LaLiCdAs2 (space group P3m1), +0.75% biaxial strain in the (0001) plane
functional: DFT-PBEsol
conduction-band effective mass: 0.48 mₑ

Cd₂AgCu₃Si₂O₄Te₄ (space group C2, monoclinic)
functional: DFT-PBEsol
conduction-band effective mass: 0.25 mₑ